First-principles data

CaPd4Ge2 (space group P42/mnm) by Meep, on r2SCAN => image contrast of the mask's dense lines 97.2 %, reticle-induced offset in best focus between two pitches 7.2 nm
GeO₆Si₂ (space group No. 15) by r²SCAN => theoretical VBM–CBM gap 5.34 eV